Calculated properties

diamond cubic Si, complex of H at an interstitial site and a lattice vacancy, charge -1, spin 1, about C3v symmetry, nucleus: Si with 3 Si at 2.34 to 2.37 Å, with the most spin, mean of 3 alike by DD-PBE0 on HSE06 geometries (remark: the ground state is unsure) → Voronoi spin population of the atom 0.333 electrons